Calculated properties

crystal; system; method; remark; defect charge q stable over the whole Si0.75Ge0.25 bandgap [e]
near-interface V_Ge for HfO2/SiO2 on Si0.75Ge0.25(001) with the in-plane lattice constant of Si; in Si0.75Ge0.25, 1.7 Å off interface 4, lower face (001) of Si0.75Ge0.25 against SiO2, bonded to 4 Si; TASK; "one site in one model; shallow levels aren't counted; includes a wider rearrangement of the stack; the defect moves or rebonds away from this site"; 0.00
In on Si's site near the interface of pseudomorphic Si0.75Ge0.25 on Si(001); Si side of interface 1, 2.0 Å in, site bound to 4 Si; r2SCAN meta-GGA; "one site in one model; shallow levels aren't counted"; -1
Si dangling bond (backed by three O) with added O near the interface of SiO2 on Si0.75Ge0.25(001) strained to Si; in the amorphous SiO2, 3.6 Å away from interface 2; r2SCAN meta-GGA; "one site in one model; shallow levels aren't counted; a lower structure may be missing; the passivant also bonds to other atoms"; -1